First-principles data

Ga on a lattice site in lonsdaleite (C) in P6_3/mmc (on 1 of 72 sublattice sites) was studied in r2SCAN (remark: doubtful: the moment doesn't fit the electron count, so bands are partly filled on this k-mesh), where its net μ_spin per cell equals 0.556 μB and its maximum local spin moment equals 0.048 μB.
The (010) facet of orthorhombic PtSi (7.3-Å-thick slab) was studied in PBE, where its DOS near EF (about ±0.2 eV) equals 0.400 states/eV per atom.
Within PBEsol, Ge2Bi2Te5 in Cm is found to have a cell volume per atom of 31 Å3/atom.
The (110) facet of β-Lu2Si2O7 (5.3-Å-thick slab) was studied in PBE (remark: doubtful: it includes the strain energy of another functional's geometry), where its surface energy γ equals 1.1 J/m^2.
A neutral Cd-on-Sn antisite in MgCdSnSiO6 in R3 (70-atom cell, from the pure elements) was studied in PBEsol, where its E_f equals 4.7 eV.
In the lab, unstrained BN (hexagonal, P63/mmc) shows a band gap of 6.4 eV (approximate). Within GFN1-xTB (tight binding), w-BN in P63mc (under -0.75% of biaxial strain in the (0001) plane) is found to have a calculated largest eigenvalue gap in the neighborhood of the Fermi level of 9.537 eV and a calculated gap between the highest occupied and lowest unoccupied levels of 9.537 eV.
The (11-20) surface of AgAl in P-6m2 (5.9 Å film) was studied in PBE (remark: doubtful), where its DOS near EF (about ±0.2 eV) equals 0.316 states/eV per atom.
The (11-20) surface of LiMgH3 in R3c (9.9 Å film) was studied in revPBE (remark: doubtful: it includes the strain energy of another functional's geometry), where its surface energy γ equals 0.5 J/m^2.
Hf2GeN4 in Imma was studied in vdW-DF-C09 (remark: doubtful: it includes the strain energy of another functional's geometry), where its E_mix (ref. Ge3N4 and Hf3N4, both Fd-3m) equals 150.0 meV per atom.
In the lab, GaTe (C2/m) shows an ionisation energy of 4.95 eV. A sheet of GaTe in R3m (4 layers) was studied in HSE06@PBE (remark: doubtful), where its E_vac − E_VBM equals 4.8 eV.
Sn at the Sb position (site 4 of 4) in Ge2Sb4Se3Te5 in Pm (on 1 of 8 sublattice sites) was studied in LDA, where its calculated gap between the highest occupied and lowest unoccupied levels equals 0.000 eV.
Measurements on bulk ZnO (P63mc) find a band gap of 3.44 eV. Within HSE06@PBE, the (001) facet of rocksalt ZnO in Fm-3m (6.4-Å-thick slab) is found to have a calculated electronic band gap of 2.5 eV.